Simulation summary

CuAl2 (space group I4/mcm), dissolved Hf, rich limits set by the pure elements or spontaneous vacancies, ignoring other compounds
functional: RPBE on r2SCAN geometries
remark: the same calculation in r2SCAN missed its lab check
Cu-rich equilibrium activation enthalpy of diffusion via V_Al, with its most stable site as the zero of energy: 1.68 eV
equilibrium E_a for Al-vacancy-assisted diffusion from the ground-state site, Al-rich: 1.90 eV